ZrSb (space group P63/mmc) was studied in r2SCAN+rVV10, where its R at λ = 450 nm equals 43 %, its R at λ = 550 nm equals 42 %, its R at λ = 633 nm equals 45 % and its R at λ = 650 nm equals 47 %.
Within HSE06, YbPbCs2Cl6 (space group Fm-3m) is found to have a calculated smallest direct gap of 2.51 eV, a calculated energy gap including spin-orbit interaction of 1.20 eV and a calculated smallest direct gap including spin–orbit coupling (SOC) of 1.20 eV.
ScYLa6 (space group P4/mmm) was studied in r²SCAN, where its ΔH_f equals 0.03 eV per atom.
Within r2SCAN+U, In3NpCl7 (space group Cm) is found to have an absolute local spin moment on Np including SOC of 2.76 μ_B and a total spin mag. moment incl. SO coupling of 2.87 μB per formula unit.